DFT results

* Ru(0001)-p(2×2)-O (θ = 1/4, hcp sites), surface Ru atom (bonded to O and 9 Ru, and to 2 C of the adsorbate; 0.9 Å below the adsorbate-free surface's top heavy atom) beside reacted RuCpEt(CO)2 (split into C7H5O2Ru (on Ru) and C2H5 (on Ru)), adsorbate coverage of 0.99 per nm²: r2SCAN on r2SCAN+rVV10 geometries (remark: other products may be lower) Bader charge of Ru (ground state) 0.39 e, Bader charge of Ru (with the core hole, counting its charge) 0.06 e
* bare RuAl(110) surface, surface Ru atom (bonded to 6 Al and 4 Ru, and to N of the adsorbate; 0.2 Å above the adsorbate-free surface's top heavy atom) beside reacted N2O (split into N2 (on Ru) and O (on Al and Ru)), adsorbate coverage of 1.00 per nm²: r2SCAN on r2SCAN+rVV10 geometries (remark: other products may be lower) Bader charge of Ru (ground state) -1.51 e, Bader charge of Ru (with the core hole, counting its charge) -1.40 e